When Mn2Au10AlIn [I4/mmm] (spins alternating (101) planes) is calculated with AM05, the magnetic moment is 0.00 μB/atom.

We ran PBEsol on Pd₅AuSn₃ [P6₃/mcm] (P = 2.5 GPa) and found that its volume is 16.5 Å³/atom.

We ran HSE06 on CrNiSi [Pnma] (spins up-up-down-down) and found that its magnetic moment is 0.00 μB/atom.

When Rh₂Zn₃Pt₃ [C222] is calculated with r2SCAN+SOC, the ΔH_f is -0.32 eV atom⁻¹.

We ran r2SCAN+rVV10 on CuZnO2 [P3m1] and found that its average DOS within approximately ±0.2 eV of the Fermi level is 0.666 states/eV per atom and its average band velocity magnitude at E_F is 2.211 10⁵ m/s.

When Ta₂Cr₃C₂N₃ [P3m1] is calculated with vdW-DF3-opt2, the average DOS within approximately ±0.2 eV of the Fermi level is 0.253 states/eV per atom.

When HfZr3Ti3Ga [P3m1] is calculated with OFR2, the average DOS within approximately ±0.4 eV of the Fermi level is 1.052 states/eV per atom.

When BaCaBiBr [R3̄m] is calculated with DD-r2SCANH, the calculated smallest valence-to-conduction band gap at the same k-point is 3.018 eV.

We ran r²SCAN on PbVO₃ [P2₁/m] and found that its magnetic moment is 0.20 μB/atom.

We ran HSE06 on Sn₃Si₄C₅ [P3m1] and found that its calculated bandgap is 0.00 eV.

When AgCu [P4/mmm] (under uniaxial strain of -2% in the [100] direction) is calculated with HSE06 (remark: doubtful), the average band velocity magnitude at E_F is 14.96 10⁵ m/s.

When magnesium gallate (MgGa₂O₄) [Pnma] (+2.25% shear, axes [100] and [010]) is calculated with HSE06, the calculated smallest valence-to-conduction band gap at the same k-point is 4.927 eV.